DFT results

Within hybrid DFT (HSE06), Al2CTe [I-42d] is found to have a theoretical band gap of 1.40 eV.